Simulation summary

We ran transition-state theory on HSE06-D3(BJ)//r2SCAN+rVV10 on the reaction PH3 → PH2* + H* on bare Ge(100), with buckled dimers (p(2×2)) (1.28 nm² cell, gas at 10 Pa) (remark: r2SCAN+rVV10 missed its lab check on sticking probabilities; a lower path may exist) and found that its Arrhenius activation energy for reaction from the adsorbed state (250 °C) is 0.62 eV, its common logarithm of the forward reaction rate coefficient (per second, from the adsorbed state) at 250 °C is 6.2, its lg(k<sub>rev</sub>/s⁻¹), T = 250 °C is 3.3 and its log10 of forward reaction events per site per second at 250 °C, disregarding the reverse reaction is 4.5.